First-principles data

* tetragonal NbAgK₂O₄ [I-4, #82]: MACE-MPA-0 (machine-learned potential) average volume per atom 20.5 Å³/atom
* rhombohedral AlZr₆C [R-3, #148]: MACE-MPA-0 (machine-learned potential) average volume per atom 19.9 Å³/atom